Computed values

Interstitial Si in beta-Si3N4 (P63/m) (charge +3, spin 1/2, about Cs symmetry, nucleus: N with 3 Si at 1.74 Å, 3.36 Å from the atom with the most spin) was studied in DD-PBE0 on HSE06 geometries, where its ¹⁴N Fermi contact hyperfine constant equals 2.86 MHz, its ¹⁴N anisotropic hyperfine constant b (A∥ = a + 2b) equals 1.80 MHz, its e²Qq/h (¹⁴N) equals -2.15 MHz and its spin density integrated over the atom's Voronoi cell equals 0.038 electrons.